vacant O site in amorphous InGaZnO₄ (3 K/ps quench), 168-atom sample no. 4 by DFT-r2SCAN (remark: a learned potential made the glass; not checked against measurements) → E_mean over all locally relaxed O sites − E_min (lowest found), charge state +2 2.03 eV, σ_E over all O sites (q = +2, each only locally relaxed) 0.67 eV